| formula | case | method | remark | result |
|---|---|---|---|---|
| cleavage of chlorine from surface-bound SiCl3F, with SiCl2F and Cl both staying adsorbed, on NiSi2(111) terminated by silicon | - | harmonic transition-state theory on RPBE//rev-vdW-DF2 | - | log10 of the reverse rate constant in s⁻¹ at 300 °C, per site at unit coverages -3.3; log10 of the reactive sticking coefficient at 300 °C -15.1 |
| cleavage of hydrogen from surface-bound Si3H8, with SiH3SiH2SiH2 and H both staying adsorbed, on CoSi2(111) terminated by silicon | - | harmonic transition-state theory on r2SCAN+rVV10//rev-vdW-DF2 | the same calculation in rev-vdW-DF2 missed its lab check on barriers; a pose with a barely broken bond is lower; the saddle is mainly another motion than the bond's breaking | log10 of the reverse rate constant in s⁻¹ at 300 °C, per site at unit coverages 0.1 |
| reaction Ru(Me-amd)2(CO)* → Ru(Me-amd)(CO)* + Me-amd* on Ru(10-11) | Me-amd: N,N'-dimethylacetamidinate | harmonic transition-state theory on optB88-vdW//rev-vdW-DF2 | the same calculation in rev-vdW-DF2 missed its lab check on barriers; close to its periodic image, so may depend on the cell's size | log10 of the reverse rate constant in s⁻¹ at 300 °C, per site at unit coverages 5.5 |
| elementary step AlH2(N(CH3)3)* → AlH(N(CH3)3)* + H* over the Al/Co-terminated CoAl(110) slab | - | harmonic transition-state theory on r2SCAN+rVV10//rev-vdW-DF2 | the same calculation in rev-vdW-DF2 missed its lab check on barriers; the slab's lower magnetic state isn't used | log10 of the reverse rate constant in s⁻¹ at 300 °C, per site at unit coverages 9.7 |
| decomposition of surface-bound CHCHCHCCH to surface-bound CHCCH and C2H2 on silicon-terminated TaSi2(10-12) | - | harmonic transition-state theory on optB88-vdW//rev-vdW-DF2 | the same calculation in rev-vdW-DF2 missed its lab check on barriers; the surface itself rearranges | log10 of the reverse rate constant in s⁻¹ at 300 °C, per site at unit coverages 0.9 |
| the reaction BHOC(CH3)(CHC(CH3)(O))* → acac* + BH* on Rh(211) | acac: acetylacetonate | harmonic transition-state theory on r2SCAN+rVV10//rev-vdW-DF2 | the same calculation in rev-vdW-DF2 missed its lab check on barriers; the slab's lower magnetic state isn't used; further bonds break past the saddle | log10 of the reverse rate constant in s⁻¹ at 300 °C, per site at unit coverages 5.9 |
| TaN(10-11) surface reaction Ta(NH)I3* → Ta(NH)I2* + I* (ε phase, N-terminated slab) | - | harmonic transition-state theory on rev-vdW-DF2 | this method missed its lab check on barriers; an earlier saddle may be higher; a reactant or product has no intact minimum | log10 of the reverse rate constant in s⁻¹ at 300 °C, per site at unit coverages 6.1 |
| reaction H2O* + O* → 2 OH* on Si-terminated MnP-type RhSi(011) (axes b < a < c) | - | harmonic transition-state theory on r2SCAN+rVV10//rev-vdW-DF2 | the same calculation in rev-vdW-DF2 missed its lab check on barriers; the barrier may be too low, as DFT didn't follow the whole path | log10 of the reverse rate constant in s⁻¹ at 300 °C, per site at unit coverages -5.5 |
| NH* → H* + N* on NH-precovered Mo(110) (7.1 NH/nm²) | slab area 1.12 × 10⁻¹⁴ cm² per cell | harmonic transition-state theory on RPBE//rev-vdW-DF2 | the layer has a lower arrangement that the search missed; the layer rearranges into a higher form than its reference, and a lower one may exist; the search may have missed a lower arrangement of the layer | log10 of the reverse rate constant in s⁻¹ at 300 °C, per site at unit coverages 1.3 |
| Al(Me-amd)Cl2* → Al(Me-amd)Cl* + Cl* on the Al/Sc-terminated Al3Sc(111) surface | Me-amd: N,N'-dimethylacetamidinate | harmonic transition-state theory on r2SCAN+rVV10//rev-vdW-DF2 | the same calculation in rev-vdW-DF2 missed its lab check on barriers; an earlier saddle may be higher | log10 of the reverse rate constant in s⁻¹ at 300 °C, per site at unit coverages 8.6; log10 of the reactive sticking coefficient at 300 °C 0.0 |
| the reaction AlFI* → AlF* + I* on Al/Rh-terminated RhAl(110) | - | harmonic transition-state theory on r2SCAN+rVV10//rev-vdW-DF2 | the same calculation in rev-vdW-DF2 missed its lab check on barriers; DFT didn't follow the whole path | log10 of the reverse rate constant in s⁻¹ at 300 °C, per site at unit coverages 6.3 |
| the reaction SiBrCl* → SiCl* + Br* on Si-terminated tetragonal MoSi2(112) | - | harmonic transition-state theory on optB88-vdW//rev-vdW-DF2 | the same calculation in rev-vdW-DF2 missed its lab check on barriers; the surface itself rearranges | log10 of the reverse rate constant in s⁻¹ at 300 °C, per site at unit coverages 8.6 |